When pyrochlore Pt₂Nd₂O₇ is calculated with r²SCAN, the ion-clamped dielectric constant is 6.77, the ε_ionic is 8.65, the refractive index is 2.60, the n_max − n_min is 0.000, the normal-incidence reflectivity from ε_∞ is 0.198 and the electronic contribution to the polarizability is 22.3 Å³ per formula unit. When holes in Bi3NbO7 in C2221 is calculated with HSE06 + spin-orbit coupling, the S (300 K, doping 1e+18 cm⁻³) is 677 uV/K, the S (300 K, doping 1e+19 cm⁻³) is 479 uV/K, the S (300 K, doping 1e+20 cm⁻³) is 286 uV/K and the S (300 K, doping 1e+21 cm⁻³) is 113 uV/K. When electrons in the conduction band of Ta₃YN₆ in P2₁/m, #11 is calculated with r2SCAN + spin-orbit coupling (remark: The undoped crystal's own electrons and holes change the coefficient by 10 μV/K or more up to 10¹⁸ per cm³ at 900 K, and the second set's often at heavier doping and lower temperature too. Those values hang on the gap, and on giving electrons and holes the same relaxation time. r2SCAN usually makes a gap too narrow. HSE06 gives these bands a gap of 1.29 eV), the max. power factor/τ (T = 300 K) is 5.7 ×10¹⁰ W/(m K² s), the max. power factor/τ (T = 600 K) is 12 ×10¹⁰ W/(m K² s) and the max. power factor/τ (T = 900 K) is 18 ×10¹⁰ W/(m K² s). We ran HSE06 + spin-orbit coupling on β-molybdenum disilicide in P6₂22, #180 and found that its intrinsic a-axis conductivity normalised by the relaxation time τ at room temperature is 8.4e-05 ×10¹⁸ per Ω m s, its intrinsic a-axis conductivity normalised by the relaxation time τ at 600 K is 0.043 ×10¹⁸ per Ω m s, its intrinsic a-axis conductivity normalised by the relaxation time τ at 900 K is 0.43 ×10¹⁸ per Ω m s, its intrinsic c-axis conductivity per unit relaxation time (σ_c/τ) at room temperature is 8.5e-05 ×10¹⁸ per Ω m s, its intrinsic c-axis conductivity per unit relaxation time (σ_c/τ) at T = 600 K is 0.043 ×10¹⁸ per Ω m s and its intrinsic c-axis conductivity per unit relaxation time (σ_c/τ) at T = 900 K is 0.45 ×10¹⁸ per Ω m s. When AgLaTe₂ in P2₁/c, #14 (for T = 300 K) is calculated with r2SCAN+rVV10, the third-order anharmonic force in classically sampled thermal configurations as a percent of the harmonic force is 22, the Γ_4ph as a percentage of Γ_total for heat-carrying phonons is 10 and the coherences' conductivity κ_C as a percentage of total lattice thermal conductivity is 18. When electrons in the conduction band of HgCu₂O₄ in I4₁/a, #88 is calculated with HSE06 + spin-orbit coupling, the max. power factor/τ (T = 300 K) is 8.0 ×10¹⁰ W/(m K² s), the max. power factor/τ (T = 600 K) is 18 ×10¹⁰ W/(m K² s) and the max. power factor/τ (T = 900 K) is 27 ×10¹⁰ W/(m K² s). When Au₂Ho in I4/mmm, #139 is calculated with r²SCAN, the plasma frequency along the a axis is 5.0 eV and the ħω_p,c is 5.3 eV. When RaFe2Se4 in I4/m (at 600 K) is calculated with r2SCAN+rVV10, the frequency at which the normalised accumulated lattice thermal conductivity for 100 nm crystallites reaches 50% is 85 cm-1 and the frequency at which the normalised accumulated lattice thermal conductivity for 100 nm crystallites reaches 90% is 271 cm-1. When PrKO₂ in R-3m, #166 (for T = 600 K) is calculated with r²SCAN, the 50% thermal conductivity accumulation frequency is 76 cm-1 and the 90% thermal conductivity accumulation frequency is 176 cm-1. We ran HSE06 + spin-orbit coupling on p-type carriers in Sb₃O₄Cl in P2/c, #13 and found that its S (900 K, doping 1e+18 cm⁻³) is 788 uV/K, its S (900 K, doping 1e+19 cm⁻³) is 590 uV/K, its S (900 K, doping 1e+20 cm⁻³) is 392 uV/K and its S (900 K, doping 1e+21 cm⁻³) is 192 uV/K. We ran HSE06 + spin-orbit coupling on electrons in the conduction band of SnCdCu₂Se₂S₂ in C2, #5 and found that its S (300 K, doping 1e+18 cm⁻³) is -225 uV/K, its S (300 K, doping 1e+19 cm⁻³) is -80 uV/K and its S (300 K, doping 1e+20 cm⁻³) is -24 uV/K. We ran HSE on Ga₄FeMgO₈ in Cm, #8 and found that its ion-clamped dielectric constant is 3.64, its refractive index is 1.91, its n_max − n_min is 0.003, its normal-incidence reflectivity from ε_∞ is 0.098 and its electronic contribution to the polarizability is 16.3 Å³ per formula unit.